| Crystal | System | Theory | Remark | Formation energy relative to 0.5 perovskite SrTiO₃ + 0.5 perovskite SrZrO₃ [meV per formula unit] |
|---|---|---|---|---|
| (111)-stacked superlattice of perovskite-structured SrTiO₃ and SrZrO₃ | repeating sequence of 2 then 2 cation planes, unstressed cell | PBEsol | not checked against measurements | 85.7 |